Computed values

Q: What does DFT (r2SCAN) give for triclinic ZrInNiS3 in P-1?
A: The distance between the nearest nickel and sulfur atoms is 2.25 angstrom, the distance between the nearest zirconium and sulfur atoms is 2.56 angstrom and the distance between the nearest indium and sulfur atoms is 2.96 angstrom.